Calculated properties

We ran PBEsol on Pt-site Pb (PbPt) in L12 Fe3Pt (doped with 12.5% lead) and found that its near-Fermi-level density of states (DOS, window half-width ≈ 0.4 eV) is 1.175 states/eV per atom, its DOS spin polarization near EF is -33.02 %, its cell spin magnetic moment is 64.24 μ_B and its maximum local spin moment is 2.572 μ_B.

We ran r2SCAN on a neutral Ga-on-In antisite in InGaBAs3 (P3m1) (24-atom cell) and found that its near-Fermi-level density of states (DOS, window half-width ≈ 0.4 eV) is 0.036 states/eV per atom.

When Co3Pt2Ni3 (P-4m2) (under +0.8% of biaxial strain in the (001) plane) is calculated with LDA (remark: doubtful), the near-Fermi-level density of states (DOS, window half-width ≈ 0.4 eV) is 1.335 states/eV per atom.

We ran PBE on Al-site Ga (GaAl) (next to 8 Al, 1 Nb, 1 Ti and 2 W) in TiNbW2Al12 (Fmmm) (sublattice concentration 1/24) and found that its near-Fermi-level density of states (DOS, window half-width ≈ 0.4 eV) is 0.310 states/eV per atom.

We ran r2SCAN on Se-site Cl (ClSe) (4-fold site) in CsAg4Se3 (P4/mmm) (sublattice concentration 1/12) and found that its near-Fermi-level density of states (DOS, window half-width ≈ 0.4 eV) is 0.340 states/eV per atom.

When mitrofanovite Pt3Te4 is calculated with PBE, the near-Fermi-level density of states (DOS, window half-width ≈ 0.4 eV) is 0.346 states/eV per atom.

We ran PBE on Nb-site Ti (TiNb) in Nb2N (P-3m1) (sublattice concentration 1/18) and found that its near-Fermi-level density of states (DOS, window half-width ≈ 0.4 eV) is 0.456 states/eV per atom.

We ran PBE on CuZr (R-3m) and found that its near-Fermi-level density of states (DOS, window half-width ≈ 0.4 eV) is 1.108 states/eV per atom.

We ran TPSS on a neutral Mg self-interstitial (Mg_i) in ordered Cd0.75Mg0.25Se (R-3m) (32 atoms/cell) and found that its near-Fermi-level density of states (DOS, window half-width ≈ 0.4 eV) is 0.090 states/eV per atom.

When maldonite (Au2Bi) is calculated with r2SCAN (remark: doubtful), the near-Fermi-level density of states (DOS, window half-width ≈ 0.4 eV) is 0.205 states/eV per atom.

We ran r2SCAN on Al-site Sn (SnAl) in La3AlC (Pm-3m) (sublattice concentration 1/8) and found that its near-Fermi-level density of states (DOS, window half-width ≈ 0.4 eV) is 0.599 states/eV per atom.

We ran PBE+D3(BJ) on Se-site Br (BrSe) (next to 3 Ti) in ordered Hf0.5Ti0.5Se2 (P-3m1) (sublattice concentration 1/16) (remark: doubtful: the average over energy may be far from the value at the Fermi level itself, and can even change the other way) and found that its near-Fermi-level density of states (DOS, window half-width ≈ 0.4 eV) is 0.299 states/eV per atom.